DFT results

clean Rh(111) surface, C atom (in CO; bonded to O, and to 3 Rh of the surface; one of 2 alike) of reacted dicobalt hexacarbonyl tert-butylacetylene (split into C10H10Co2O4 (on Rh) and 2 × CO (on Rh)), θ = 1.01 nm⁻² by r²SCAN ΔSCF on r²SCAN+rVV10 geometries (remark: its lab check passed, but had no case like this; other products may be lower) -> C 1s binding energy (referenced to the Fermi level, calibrated to one measured line) 285.23 eV
amorphous mixed oxide of indium, gallium and zinc in the atomic proportions 5:1:6, O atom (neighbours Zn at 2.00 Å (which has 4 O), In at 2.10 Å (5 O), In at 2.11 Å (6 O), Zn at 2.13 Å (4 O); 2.59 Å from the defect) at an O vacancy (charge 0; the missing O was bonded to 2 In and 2 Zn; nearest metals In at 1.4 Å, Zn at 2.2 Å, Zn at 2.6 Å, Zn at 2.6 Å and In at 2.7 Å) by HSE06 on r²SCAN geometries (remark: such values missed their lab check; a learned potential made the glass) -> nuclear quadrupole coupling constant C_Q of ¹⁷O 1.99 MHz, asymmetry parameter of the nuclear quadrupole interaction 0.46
CH₃CO/Ru(101̄5) by rev-vdW-DF2 (remark: this method missed its lab check) -> formation energy referenced to gas-phase CH₄, H₂O and H₂ 1.11 eV
bare Cu(111), reaction [C2H5S]* + Ru(EtCp)2 → EtCp* + [C2H5S]Ru(EtCp) (Ru(EtCp)2 = bis(ethylcyclopentadienyl)ruthenium) at a full inhibitor layer of ethanethiol (bound by EtSH → C2H5S* + ½ H2; 6.1 per nm²), 1.48 nm² cell, gas at 10 Pa by transition-state theory on rev-vdW-DF2//r²SCAN+rVV10 (remark: not checked against measurements; a higher saddle may lie on the way; a surface atom is drawn up, over an unknown barrier; an inhibitor lifts off the surface, over an unknown barrier; from a constrained structure, not a true saddle; with estimated vibrations) -> Arrhenius activation energy Ea with the adsorbed state as initial state, T = 250 °C 3.76 eV, log10[k(250 °C)/s⁻¹] for the adsorbed precursor state reacting -22.3, lg of the reactive collision probability at the surface at 250 °C -39.3
amorphous AlOF, reaction Al* + 3 F* + 2 Hacac(g) → Al vacancy + AlF(acac)2(g) + 2 HF(g) at a top Al atom (originally bonded to 4 F and 2 O), in a rebuilt form of the surface, 1.39 nm² cell by rev-vdW-DF2//r²SCAN+rVV10 (remark: r2SCAN+rVV10 missed its lab check on which materials etch; one site of one small amorphous model) -> overall reaction energy per removed atom 3.80 eV
Si-terminated CoSi₂(111) with one Si atom in the surface plane replaced by O, off-site relaxation of O by RPBE on rescaled rev-vdW-DF2 geometries (remark: the same calculation in rev-vdW-DF2 missed its lab check on pure metals; the thin clean slab is slightly more stable with its upper planes slid) -> substitution energy ΔE_sub (O reservoir: H₂O gas minus H₂, Si reservoir: solid Si) 1.64 eV
a-InGaO (In:Ga = 3:1), Ga atom (bonded to 5 O; to 4 O without the defect; 3.73 Å from the defect) at an O vacancy (charge 0; the missing O was bonded to 3 In and 1 Ga; nearest metals Ga at 1.5 Å, In at 1.8 Å, In at 2.4 Å, In at 3.3 Å and Ga at 3.3 Å) by HSE06 on r²SCAN geometries (remark: such values missed their lab check; a learned potential made the glass) -> ⁷¹Ga quadrupole coupling C_Q (eQV_zz/h) -22.2 MHz
gaseous ethylbenzene (PhEt), C atom (bonded to 3 C), isolated molecule by r²SCAN+rVV10 -> min. C-C bond distance 1.39 Å, longest C-C bond distance 1.50 Å
the reaction Ti(HN(CH3)2)(N(CH3)2)(NH2)* → Ti(N(CH3)2)(NH2)* + HN(CH3)2* on N/Ti-terminated TiN(100) by rev-vdW-DF2 (remark: this method puts whole depositions too far uphill) -> ΔE_rxn (species adsorbed separately) -0.04 eV
Si substitutional at the Sn site of freestanding single-layer 1T-SnSe₂ by HSE06 hybrid DFT (remark: a further charge may be stable) -> thermodynamically stable charge state with the Fermi level at mid-gap 0.00 e, most positive thermodynamically stable charge 2 e, most negative stable charge state 0.00 e
Ca-alloyed RP Sr₃Ti₂O₇ (1 Sr → Ca per 2 f.u.), stress-free, space group P1, the ideal Ruddlesden-Popper cell's axes a ≤ b by DFT (PBEsol) (remark: the same calculation in r2SCAN+rVV10 missed its lab check; the cell is polar, so this may be a frozen ferroelectric's response) -> wavenumber of the soft transverse optical phonon polarised along a 95 cm-1, ω_soft (E ∥ b) 98 cm-1, c-axis soft-mode frequency 198 cm-1, soft-mode fraction of the ionic dielectric constant along a 0.51, relative weight of the soft mode in the phonon part of the permittivity (E ∥ b) 0.11, soft-mode share of the c-axis lattice permittivity 0.30
beta-silicon carbide, interstitial Ge (Geᵢ), minimum-energy geometry along the jump path by DFT (PBEsol) (remark: a rival form or path lies close; not checked against measurements) -> relaxation volume ΔV_rel of the 0 charge state 23.1 Å³
cubic diamond (carbon), interstitial Au (Auᵢ) by DD-RSH-CAM (remark: a lower state may be missing; not converged with the cell's size; a charge may not be stable; the guest may have taken a host atom's site; this method missed its lab check on levels) -> FWHM at 300 K of the luminescence from hole capture by a centre of charge 0 0.78 eV
gaseous InHEt2, name: diethylhydridoindium by ωB97M-V//ωB97X-D3(BJ) -> cation relaxation energy (E_relaxed − E_neutral geometry) -0.87 eV
clean Al(111) surface, Al atom (bonded to 2 C and Cl) of intact adsorbed AlMe2Cl, θ = 0.91 nm⁻² by r²SCAN+rVV10 -> bond length d(Al-C) 1.97 Å, bond length d(Al-Cl) 2.30 Å, vertical distance above the highest heavy atom of the adsorbate-free surface 2.6 Å
gaseous Te(tBu)F, name: (tert-butyl)fluorotellurium by ωB97M-V//ωB97X-D3(BJ) (remark: not checked against measurements) -> vertical ionization potential 8.17 eV, AIE 8.08 eV, EA_vert 0.20 eV, electron affinity (adiabatic) 1.01 eV, vertical photodetachment energy of the anion 1.93 eV
PtCp adsorbed on Si-terminated PtSi(011) (axes b < a < c) by rev-vdW-DF2 -> Bader net charge Q_ads -1.36 e, adsorbate-induced work function change, one adsorbate per 1.58 nm² -0.66 eV, highest unscaled harmonic adsorbate frequency ω_max 3116 cm-1
dissociation of adsorbed C2 into 2 C adatoms on Al-terminated RuAl(100) by RPBE//rev-vdW-DF2 (remark: not checked against measurements) -> ΔE_rxn (species adsorbed separately) 0.93 eV
diamond-cubic germanium, N–vacancy pair (V_Ge–N_Ge), overall spin moment 1 μB when the defect charge is 0, 0 μB when it is -1 by HISS (remark: the spin is unsure) -> configuration-coordinate difference ΔQ between the q = 0 and q = -1 equilibrium geometries 3.61 amu^½ Å, ΔR_max between charge states 0 and -1 0.32 Å
polar o-HfO₂ with 3.12% of the cations replaced by Sr and 1.56% of the O sites left vacant as compensation, (111) film, +1% biaxial strain, Hf₃₁SrO₆₃ SQS cell, single domain, axis 1 = long axis, axis 3 ∥ P (fluorite reference) by r2SCAN meta-GGA (remark: not checked against measurements) -> stiffness tensor element c11 327 GPa, stiffness tensor element c22 381 GPa, stiffness tensor element c33 382 GPa, stiffness tensor element c23 119 GPa, stiffness tensor element c13 91 GPa, stiffness tensor element c12 121 GPa
GaI₃ on the (101) face of low-cristobalite SiO₂ bearing 4.9 single silanol groups per nm², molecular adsorption, coverage 0.61 nm⁻² by r²SCAN+rVV10 -> shortest Ga(adsorbate)-O(surface) bond length 2.02 Å, shortest H···I hydrogen-bond distance (surface O-H donor) 2.71 Å, largest-magnitude change in Ga-I bond length on adsorption (signed) 0.088 Å
5-layer stack of MoS2 in AbA BcB AbA BcB CaC stacking, atomic planes listed from the bottom, A/B/C for anions and a/b/c for cations by rev-vdW-DF2 with spin-orbit coupling (remark: not checked against measurements) -> average electrostatic potential at the atoms of layer 2 relative to those of layer 1 (layers numbered from the bottom) -51.1 mV, average electrostatic potential at the atoms of layer 3 relative to those of layer 2 (layers numbered from the bottom) 60.1 mV, average electrostatic potential at the atoms of layer 4 relative to those of layer 3 (layers numbered from the bottom) -61.9 mV, average electrostatic potential at the atoms of layer 5 relative to those of layer 4 (layers numbered from the bottom) -71.1 mV
low-density a-InGaZnO₄ (ρ = 4.75 g/cm³), Ga atom (bonded to 4 O; 3.58 Å from the defect) at interstitial H (charge +1; as a hydroxyl; nearest metals In at 2.5 Å, In at 2.6 Å, In at 2.7 Å, Zn at 2.9 Å and Ga at 3.2 Å) by LAK on r²SCAN geometries (remark: such values missed their lab check; a learned potential made the glass) -> ⁷¹Ga quadrupole coupling C_Q (eQV_zz/h) -9.3 MHz
amorphous Ga2O3, O atom (bonded to 3 Ga; 3.26 Å from the defect) at interstitial H (charge -1; as H on metal; nearest metals Ga at 1.5 Å, Ga at 3.0 Å, Ga at 3.1 Å, Ga at 3.1 Å and Ga at 3.2 Å) by r2SCAN meta-GGA (remark: such values missed their lab check; a learned potential made the glass; usually not the lowest form at this charge) -> nuclear quadrupole coupling constant C_Q of ¹⁷O 5.40 MHz, asymmetry parameter of the nuclear quadrupole interaction 0.27